## free-standing ZrO₂ slab (parent phase: monoclinic P21/c, orientation: (110), cation layers: 8), HF uptake: 3 per 39 Å² per face
one-shot HSE06 on r2SCAN+rVV10 orbitals and geometries results
remark: not checked against measurements; sensitive to the arrangement of H; the k-mesh can miss a band edge
depth of the bulk conduction band minimum below the mean vacuum level of the two faces: 3.43 eV

## t-HfO₂ (001) slab in vacuum (P42/nmc, 6 cation layers), planes indexed in a 3.6 × 3.6 × 5.2 Å lattice, strained by +3% along both in-plane axes, bare surfaces, constrained to retain its symmetry
r2SCAN+rVV10 results
remark: not checked against measurements; keeps its phase only while its symmetry is held; the k-mesh can miss a band edge
depth of the bulk conduction band minimum below the mean vacuum level of the two faces: 3.33 eV

## substrate-free Hf₀.₅Zr₀.₅O₂ film with a thickness of 8 cation layers, cut parallel to the (101) plane of the polar Pca21 crystal, polar axis: c, ordering: alternate Hf/Zr planes, positive face: F⁻ added, negative face: O → F, count on each face: 2 per 37 Å² cell
HSE06 on r2SCAN+rVV10 geometries results
remark: not checked against measurements; it may have no barrier to the lower form; only metastable; the k-mesh can miss a band edge
electron affinity (EA) based on the bulk conduction band edge, on the face with positive polarisation charge: 1.15 eV
depth of the bulk conduction band minimum below the vacuum level of the negative polar face: 2.36 eV